Formula; Symmetry; Case; Theory; Remark; Result
ordered Sn0.5Ge0.5N; Ima2; Bi_Sn center, substitution level 1/8; r2SCAN meta-GGA; doubtful; "net spin moment of the cell 0.408 μB; largest spin moment on one atom 0.028 μB"
zirconium(IV) selenide; Pca2_1; Cl_Se center (4-fold site), substitution level 1/16; r2SCAN meta-GGA; -; "net spin moment of the cell 1 μB; largest spin moment on one atom 0.160 μB"
In2Ga2AlN5; Cm; C substituting for N (next to 2 Ga and 2 In), 1 in 25; r2SCAN meta-GGA; -; "net spin moment of the cell 1 μB; largest spin moment on one atom 0.390 μB"
potassium chromium disulfide; R3m; Mg_Cr center, substitution level 1/7; TM; -; "net spin moment of the cell 17 μB; largest spin moment on one atom 2.891 μB"
LiNbO3-type zinc metatitanate; -; Mn_Zn center, Mn doping level: 12.5%; PBEsol+U; -; "net spin moment of the cell 5 μB; largest spin moment on one atom 4.499 μB"
orthorhombic strontium digermanide; -; neutral V_Ge center (site 2 of 3), 24-atom supercell; r2SCAN meta-GGA; -; "net spin moment of the cell 2 μB; largest spin moment on one atom 0.168 μB"
LaAgGeTe3; P2_1/m; Sb_Te center (next to 3 Ge and 2 La), substitution level 1/12; r2SCAN meta-GGA; -; "net spin moment of the cell 0.991 μB; largest spin moment on one atom 0.227 μB"
AgNi2GaF8; Cmmm; neutral F vacancy (3-fold site), 24-atom cell; Hartree-Fock; -; "net spin moment of the cell 7 μB; largest spin moment on one atom 1.912 μB"
Ra2ZrSnO6; Fm-3m; Rb_Ra center, substitution level 1/8; r2SCAN meta-GGA; doubtful; net spin moment of the cell 1 μB
Mn2Ga2S5; P-3m1; neutral H_i center, 36-atom supercell; r2SCAN+rVV10; not the ground state; "net spin moment of the cell 39 μB; largest spin moment on one atom 4.436 μB"
lanthanum sulfofluoride; P6_3/mmc; neutral V_F center, 24-atom supercell; EV93; -; "net spin moment of the cell 0.942 μB; largest spin moment on one atom 0.114 μB"
CdAl4P4Se; R3m; As_Se center, substitution level 1/4; r2SCAN meta-GGA; doubtful: the moment doesn't fit the electron count, so bands are partly filled on this k-mesh; "net spin moment of the cell 0.778 μB; largest spin moment on one atom 0.254 μB"
ZnMn2SnO6; R3; neutral Mn_Sn center, 40-atom supercell; BLYP; -; "net spin moment of the cell 35 μB; largest spin moment on one atom 4.185 μB"
wolframite-type nickel(II) molybdate; P2/c; Nb_Mo center, substitution level 1/4; AM05; -; "net spin moment of the cell 7.061 μB; largest spin moment on one atom 1.388 μB"
high-pressure clinoenstatite (magnesium metasilicate); C2/c; Nb_Si center, substitution level 1/8; DFT (PBEsol); -; net spin moment of the cell 1 μB
beta-beryllium monoxide; -; Ru_Be center, substitution level 1/16; r2SCAN meta-GGA; -; net spin moment of the cell 2 μB
MgZn6Se5Te2; R3m; Sb_Zn center (site 2 of 6), substitution level 1/18; DFT (PBEsol); doubtful: the moment doesn't fit the electron count, so bands are partly filled on this k-mesh; "net spin moment of the cell 0.778 μB; largest spin moment on one atom 0.260 μB"
RbK2SbBr6; R3; S substituting for Br (site 2 of 2), 1 in 18; DFT (PBEsol); -; "net spin moment of the cell 1 μB; largest spin moment on one atom 0.161 μB"
NaCl-type baria; -; Ge_O center, substitution level 1/27; r2SCAN meta-GGA; -; net spin moment of the cell 2 μB
Sr2AgO2Br; R-3m; Hg_Ag center, substitution level 1/4; DFT (PBEsol); -; "net spin moment of the cell 1 μB; largest spin moment on one atom 0.242 μB"
betaII-dilithium manganese silicate; -; Cu_Mn center, substitution level 1/4; DFT (PBEsol); -; "net spin moment of the cell 14 μB; largest spin moment on one atom 3.965 μB"
Cs2SrMgBi2; P-4m2; Li_Mg center, substitution level 1/4; DFT-LDA; doubtful; "net spin moment of the cell 0.000 μB; largest spin moment on one atom 0.000 μB"
GaAlSSe2; Cc; neutral V_Al center, 30-atom supercell; MS1; -; "net spin moment of the cell 1 μB; largest spin moment on one atom 0.326 μB"
orthorhombic MgGeN2; Pna21; Ta substituting for Ge, 1 in 8; rMGGAC; -; "net spin moment of the cell 0.926 μB; largest spin moment on one atom 0.561 μB"